DFT results

With hybrid DFT (HSE06), we obtain for Mo2CrB6P12 in P-62m a mass density of 4.11 g/cm³ and a formation energy ΔEcp relative to the most competing phases of 118 meV per atom.

Calculations on Pd₂P₃S in C2/c with r2SCAN+rVV10 yield a mass density of 5.36 g/cm³, a formation energy ΔEcp relative to the most competing phases of 10 meV per atom and a cohesion energy of 4.26 eV atom⁻¹.

Calculations on ordered YSe₀.₇₅S₀.₂₅ in Cmmm with r2SCAN+rVV10 yield a mass density of 5.62 g/cm³, a formation energy ΔEcp relative to the most competing phases of 4 meV per atom, a cohesion energy of 5.67 eV atom⁻¹ and a Fermi-level density of states of 0.37 per eV per atom.

Calculations on Cu₃TaTe₄ in Fmm2 with DFT (r2SCAN) yield a mass density of 6.88 g/cm³, a formation energy ΔEcp relative to the most competing phases of 73 meV per atom and a cohesion energy of 3.84 eV atom⁻¹.

Calculations on CsNdCuTe₃ in Cmcm with optB86b-vdW yield a mass density of 5.67 g/cm³, a formation energy ΔEcp relative to the most competing phases of 62 meV per atom and a Fermi-level density of states of 0.66 per eV per atom.

Calculations on NaPd₃HgPb₄ in P6/mmm with DFT (r2SCAN) yield a mass density of 10.13 g/cm³, a formation energy ΔEcp relative to the most competing phases of 85 meV per atom, a cohesion energy of 2.99 eV atom⁻¹ and a Fermi-level density of states of 0.73 per eV per atom.

With r2SCAN+U, we obtain for CuNi₄O₅ in Cmcm a mass density of 6.74 g/cm³ and a formation energy ΔEcp relative to the most competing phases of 19 meV per atom.

Calculations on AcMg₂Al₂ in I4/mmm with DFT (PBEsol) yield a mass density of 4.40 g/cm³, a formation energy ΔEcp relative to the most competing phases of -5 meV per atom and a Fermi-level density of states of 0.35 per eV per atom.